Computed values

formula	space group	method	result
orthorhombic Ir₆ZnGa₅	Immm, #71	r2SCAN	principal EFG component Vzz at the Zn site 0.23 ×10²¹ V/m²; Zn quadrupolar asymmetry parameter ηQ 0.37; modulus of the zinc nuclear quadrupole coupling e²Qq/h 0.665 MHz; highest ν_NQR(Zn) 0.194 MHz
orthorhombic Sr₂Cu₃P₄	Ibam, #72	r2SCAN	principal EFG component Vzz at the Sr site -1.62 ×10²¹ V/m²; Sr quadrupolar asymmetry parameter ηQ 0.36; modulus of the strontium nuclear quadrupole coupling e²Qq/h 11.9 MHz; highest ν_NQR(Sr) 1.97 MHz
FeAu2	I4/mmm	r2SCAN	principal EFG component Vzz at the Fe site 6.81 ×10²¹ V/m²; Fe quadrupolar asymmetry parameter ηQ 0.00
Rb4TlNp3Se8	R-3m	r²SCAN+rVV10	principal EFG component Vzz at the Tl site 3.05 ×10²¹ V/m²; Tl quadrupolar asymmetry parameter ηQ 0.00
C2H4F7OSb	P21/c	r²SCAN+rVV10	principal EFG component Vzz at the Sb site -1.74 ×10²¹ V/m²; Sb quadrupolar asymmetry parameter ηQ 0.29; modulus of the antimony nuclear quadrupole coupling e²Qq/h 22.8 MHz; highest ν_NQR(Sb) 6.73 MHz; principal EFG component Vzz at the O site 12.2 ×10²¹ V/m²; O quadrupolar asymmetry parameter ηQ 0.57
Cr12Al17	I-43m	r2SCAN	principal EFG component Vzz at the Cr site -2.56 ×10²¹ V/m²; Cr quadrupolar asymmetry parameter ηQ 0.46; modulus of the chromium nuclear quadrupole coupling e²Qq/h 9.28 MHz; highest ν_NQR(Cr) 4.80 MHz
monoclinic Si(SO₄)₂	C2/m, #12	r²SCAN+rVV10	principal EFG component Vzz at the Si site 3.26 ×10²¹ V/m²; Si quadrupolar asymmetry parameter ηQ 0.62; principal EFG component Vzz at the S site -5.98 ×10²¹ V/m²; S quadrupolar asymmetry parameter ηQ 0.01; modulus of the sulfur nuclear quadrupole coupling e²Qq/h 10.0 MHz; highest ν_NQR(S) 5.02 MHz
orthorhombic Ba₂AlGe₃	Pmm2, #25	r2SCAN	principal EFG component Vzz at the Al site 0.20 ×10²¹ V/m²; Al quadrupolar asymmetry parameter ηQ 0.85; modulus of the aluminum nuclear quadrupole coupling e²Qq/h 0.695 MHz; highest ν_NQR(Al) 0.188 MHz
tetragonal ZrTi₂PdO	I4/mcm, #140	r2SCAN	principal EFG component Vzz at the Zr site 3.50 ×10²¹ V/m²; Zr quadrupolar asymmetry parameter ηQ 0.00; modulus of the zirconium nuclear quadrupole coupling e²Qq/h 14.9 MHz; highest ν_NQR(Zr) 4.47 MHz; principal EFG component Vzz at the Ti site 1.70 ×10²¹ V/m²; Ti quadrupolar asymmetry parameter ηQ 0.42
Ba2GeTe5	Cm	r²SCAN+rVV10	principal EFG component Vzz at the Ba site 2.52 ×10²¹ V/m²; Ba quadrupolar asymmetry parameter ηQ 0.74; modulus of the barium nuclear quadrupole coupling e²Qq/h 14.4 MHz; highest ν_NQR(Ba) 7.81 MHz; principal EFG component Vzz at the Ge site 7.61 ×10²¹ V/m²; Ge quadrupolar asymmetry parameter ηQ 0.34
YSc3	P-6m2	r2SCAN	principal EFG component Vzz at the Y site -2.81 ×10²¹ V/m²; Y quadrupolar asymmetry parameter ηQ 0.00
tetragonal Ca₂Ni₄RhSb₃	P4̄m2, #115	r2SCAN	principal EFG component Vzz at the Ca site -0.57 ×10²¹ V/m²; Ca quadrupolar asymmetry parameter ηQ 0.08; modulus of the calcium nuclear quadrupole coupling e²Qq/h 0.563 MHz; highest ν_NQR(Ca) 0.121 MHz; principal EFG component Vzz at the Rh site 2.00 ×10²¹ V/m²; Rh quadrupolar asymmetry parameter ηQ 0.00
ZrTiNb2	P4mm	r2SCAN	principal EFG component Vzz at the Zr site -4.48 ×10²¹ V/m²; Zr quadrupolar asymmetry parameter ηQ 0.00; modulus of the zirconium nuclear quadrupole coupling e²Qq/h 19.1 MHz; highest ν_NQR(Zr) 5.72 MHz; principal EFG component Vzz at the Ti site 0.81 ×10²¹ V/m²; Ti quadrupolar asymmetry parameter ηQ 0.00
monoclinic La₈CoSn₂	C2/m, #12	r2SCAN	principal EFG component Vzz at the Co site 11.2 ×10²¹ V/m²; Co quadrupolar asymmetry parameter ηQ 0.36; modulus of the cobalt nuclear quadrupole coupling e²Qq/h 113 MHz; highest ν_NQR(Co) 24.0 MHz; principal EFG component Vzz at the Sn site -4.89 ×10²¹ V/m²; Sn quadrupolar asymmetry parameter ηQ 0.83
orthorhombic Cs₅Sb₂Br₂	Cmce, #64	r²SCAN+rVV10	principal EFG component Vzz at the Sb site -36.6 ×10²¹ V/m²; Sb quadrupolar asymmetry parameter ηQ 0.49; modulus of the antimony nuclear quadrupole coupling e²Qq/h 480 MHz; highest ν_NQR(Sb) 138 MHz; principal EFG component Vzz at the Br site 0.51 ×10²¹ V/m²; Br quadrupolar asymmetry parameter ηQ 0.45
tetragonal MnGe₂Te₂F₂	P4̄m2, #115	r2SCAN	principal EFG component Vzz at the Mn site -2.76 ×10²¹ V/m²; Mn quadrupolar asymmetry parameter ηQ 0.00; modulus of the manganese nuclear quadrupole coupling e²Qq/h 22.0 MHz; highest ν_NQR(Mn) 6.60 MHz; principal EFG component Vzz at the Ge site 3.15 ×10²¹ V/m²; Ge quadrupolar asymmetry parameter ηQ 0.02
tetragonal La₄PTe₃	I4/mmm, #139	r²SCAN+rVV10	principal EFG component Vzz at the P site -3.08 ×10²¹ V/m²; P quadrupolar asymmetry parameter ηQ 0.00
orthorhombic TiIBr₂	Amm2, #38	r²SCAN+U+rVV10	principal EFG component Vzz at the Ti site -8.71 ×10²¹ V/m²; Ti quadrupolar asymmetry parameter ηQ 0.18; modulus of the titanium nuclear quadrupole coupling e²Qq/h 52.0 MHz; highest ν_NQR(Ti) 11.1 MHz; principal EFG component Vzz at the I site -24.9 ×10²¹ V/m²; I quadrupolar asymmetry parameter ηQ 0.60
La9Mg3Co2	P-3m1	r2SCAN	principal EFG component Vzz at the Co site -0.15 ×10²¹ V/m²; Co quadrupolar asymmetry parameter ηQ 0.00; modulus of the cobalt nuclear quadrupole coupling e²Qq/h 1.52 MHz; highest ν_NQR(Co) 0.325 MHz
monoclinic RbC₄N₅	P2₁/c, #14	r2SCAN	principal EFG component Vzz at the Rb site 3.55 ×10²¹ V/m²; Rb quadrupolar asymmetry parameter ηQ 0.39; modulus of the rubidium nuclear quadrupole coupling e²Qq/h 11.4 MHz; highest ν_NQR(Rb) 5.86 MHz
tetragonal La₂CrPd₃As₄	P4̄m2, #115	r2SCAN	principal EFG component Vzz at the La site 0.44 ×10²¹ V/m²; La quadrupolar asymmetry parameter ηQ 0.01; modulus of the lanthanum nuclear quadrupole coupling e²Qq/h 2.19 MHz; highest ν_NQR(La) 0.469 MHz; principal EFG component Vzz at the Cr site 0.64 ×10²¹ V/m²; Cr quadrupolar asymmetry parameter ηQ 0.00
tetragonal TiBi₄	P4/mcc, #124	r²SCAN+rVV10	principal EFG component Vzz at the Ti site -4.74 ×10²¹ V/m²; Ti quadrupolar asymmetry parameter ηQ 0.00; modulus of the titanium nuclear quadrupole coupling e²Qq/h 28.3 MHz; highest ν_NQR(Ti) 6.06 MHz; principal EFG component Vzz at the Bi site -72.0 ×10²¹ V/m²; Bi quadrupolar asymmetry parameter ηQ 0.45
orthorhombic BaSrMgAsP	Cmc2₁, #36	r²SCAN+rVV10	principal EFG component Vzz at the As site 8.93 ×10²¹ V/m²; As quadrupolar asymmetry parameter ηQ 0.79; modulus of the arsenic nuclear quadrupole coupling e²Qq/h 67.1 MHz; highest ν_NQR(As) 36.9 MHz; principal EFG component Vzz at the P site -2.20 ×10²¹ V/m²; P quadrupolar asymmetry parameter ηQ 0.56
tetragonal GaSiTe₄	I4̄, #82	r²SCAN+rVV10	principal EFG component Vzz at the Te site -34.6 ×10²¹ V/m²; Te quadrupolar asymmetry parameter ηQ 0.94